formula	case	method	remark	result
dried amorphous SiO2 surface exposing strained Si sites (free OH density 1.4 nm⁻²)	reaction SiHCl3 → SiHCl2* + Cl* (opening one of the surface's Si-O bonds), 1.45 nm² cell, gas at 10 Pa	transition-state theory on rev-vdW-DF2//r2SCAN+rVV10	this method missed its lab check on sticking probabilities; one patch of a glass that a learned potential made; the slab has a lower form	Arrhenius E_a of the reaction from the adsorbed state at 250 °C 0.32 eV; log10 of the surface reaction rate constant relative to the adsorbed state, k in s⁻¹, T = 250 °C 8.4; log10 of the reverse rate constant in s⁻¹ at 250 °C 2.2; log10 of the forward turnover frequency in s⁻¹ at 250 °C, neglecting the reverse reaction 0.5
amorphous Al2O3 surface with an OH density of 7.2 nm⁻²	reaction O-H* + MoCl5 → O-MoCl4* + HCl at a full inhibitor layer of acetic acid (bound by AcOH + OH* → C2H3O2* + H2O; 5.4 per nm²), less one molecule per cell,, 1.11 nm² cell, gas at 10 Pa	transition-state theory on r2SCAN+rVV10	not checked against measurements; a surface atom is drawn up, over an unknown barrier; from a constrained structure, not a true saddle; one patch of a glass that a learned potential made; the reference layer relaxed to a lower form; the slab has a lower form; the top may be a constrained point on the way into the layer; with estimated vibrations	Arrhenius E_a of the reaction from the adsorbed state at 400 °C 2.40 eV; log10 of the attempt frequency for reaction from the adsorbed state in s⁻¹ at 400 °C 13.2; log10 of the surface reaction rate constant relative to the adsorbed state, k in s⁻¹, T = 400 °C -4.8; log10 of the reverse rate constant in s⁻¹ at 400 °C 0.3; log10 of the reactive sticking coefficient at 400 °C -15.5
AlN(0001) with 3/4 ML NH2 and 1/4 ML NH3 on the top-layer Al atoms	reaction N-H* + MoOF4 → N-MoOF3* + HF, 1.00 nm² cell, gas at 10 Pa	transition-state theory on optB88-vdW//r2SCAN+rVV10	r2SCAN+rVV10 missed its lab check on sticking probabilities; an unconfirmed saddle; includes a surface proton's move; other bonds change too; the polar slab has an unscreened field; the saddle may be that of another motion; with estimated vibrations	Arrhenius E_a of the reaction from the adsorbed state at 250 °C 0.75 eV; log10 of the surface reaction rate constant relative to the adsorbed state, k in s⁻¹, T = 250 °C 7.4
bare TiN(100) slab	reaction MoCl5 → MoCl4* + Cl* at a full inhibitor layer of trimethoxy(phenyl)silane (bound by SiPh(OMe)3 → SiC8H11O2* + CH3O*; 1.1 per nm²), 1.78 nm² cell, gas at 10 Pa	transition-state theory on rev-vdW-DF2//r2SCAN+rVV10	not checked against measurements; its electronic state is in doubt; with estimated vibrations	Arrhenius E_a of the reaction from the adsorbed state at 400 °C 0.99 eV; log10 of the surface reaction rate constant relative to the adsorbed state, k in s⁻¹, T = 400 °C 5.8; log10 of the reverse rate constant in s⁻¹ at 400 °C 8.3; log10 of the forward turnover frequency in s⁻¹ at 400 °C, neglecting the reverse reaction 4.1
clean (110) surface of tungsten	reaction AlCl3 → AlCl2* + Cl* at a full inhibitor layer of aniline (bound by aniline → C6H6N* + ½ H2; 2.0 per nm²), 1.48 nm² cell, gas at 10 Pa	transition-state theory on rev-vdW-DF2//r2SCAN+rVV10	not checked against measurements; with estimated vibrations	Arrhenius E_a of the reaction from the adsorbed state at 250 °C 0.32 eV; log10 of the surface reaction rate constant relative to the adsorbed state, k in s⁻¹, T = 250 °C 10.0; log10 of the reverse rate constant in s⁻¹ at 250 °C 8.7; log10 of the forward turnover frequency in s⁻¹ at 250 °C, neglecting the reverse reaction 4.3
clean (110) surface of molybdenum	reaction BuPO3H2 → O2P(OH)Bu* + H* (by O-H scission; BuPO3H2 = butylphosphonic acid), 1.12 nm² cell, gas at 10 Pa	transition-state theory on rev-vdW-DF2//r2SCAN+rVV10	this method missed its lab check on sticking probabilities	Arrhenius E_a of the reaction from the adsorbed state at 250 °C 0.01 eV; log10 of the surface reaction rate constant relative to the adsorbed state, k in s⁻¹, T = 250 °C 12.7; log10 of the reverse rate constant in s⁻¹ at 250 °C -3.5; log10 of the reactive sticking coefficient at 250 °C 0.0
amorphous Si3N4 with 4.3 NH2 and 4.3 NH per nm²	reaction N-H* + HfCpCl3 → N-Hf(C5H5)Cl2* + HCl (HfCpCl3 = trichloro(cyclopentadienyl)hafnium) at a full inhibitor layer of acetylacetone (enol) (bound by Hacac + NH2* → C5H7O2* + NH3; 3.4 per nm²), less one molecule per cell,, 1.16 nm² cell, gas at 10 Pa	transition-state theory on optB88-vdW//r2SCAN+rVV10	not checked against measurements; from a constrained structure, not a true saddle; its edge-sharing tetrahedra may be unusually reactive; one patch of a glass that a learned potential made; the slab has a lower form; with estimated vibrations	Arrhenius E_a of the reaction from the adsorbed state at 250 °C 2.23 eV; log10 of the surface reaction rate constant relative to the adsorbed state, k in s⁻¹, T = 250 °C -8.4; log10 of the reactive sticking coefficient at 250 °C -18.4
clean (111) surface of copper	reaction Ru(EtCp)2 → C14H17Ru* + H* (by C-H scission; Ru(EtCp)2 = bis(ethylcyclopentadienyl)ruthenium) at a full inhibitor layer of HCOOH (bound by HCOOH → CHO2* + ½ H2; 6.7 per nm²), 1.48 nm² cell, gas at 10 Pa	transition-state theory on r2SCAN+rVV10	not checked against measurements; an unconfirmed saddle; the inhibitors move aside, over an unknown barrier; with estimated vibrations	Arrhenius E_a of the reaction from the adsorbed state at 250 °C 2.43 eV; log10 of the attempt frequency for reaction from the adsorbed state in s⁻¹ at 250 °C 13.9; log10 of the surface reaction rate constant relative to the adsorbed state, k in s⁻¹, T = 250 °C -9.6; log10 of the reverse rate constant in s⁻¹ at 250 °C 3.6; log10 of the reactive sticking coefficient at 250 °C -19.4